Computed values

1. AlB2-type HfB2 (space group P6/mmm), (11-20) surface, 7.8 Å film: PBEsol density of states N(E) averaged over approximately EF ± 0.2 eV 0.451 states/eV per atom
2. AgCuAl3 (space group P3m1): PBEsol density of states N(E) averaged over approximately EF ± 0.2 eV 0.288 states/eV per atom, G_VRH 29.09 GPa, E_Hill 79.61 GPa, elastic tensor component C11 158.6 GPa, elastic tensor component C12 88.03 GPa, elastic tensor component C13 56.89 GPa
3. (11-20) LiPd surface (space group P-6m2), 5.5 Å film: PBE (remark: doubtful) density of states N(E) averaged over approximately EF ± 0.2 eV 0.381 states/eV per atom
4. (110) W6C5 surface (space group C2/m), 8.7 Å film: r2SCAN+rVV10 density of states N(E) averaged over approximately EF ± 0.2 eV 0.327 states/eV per atom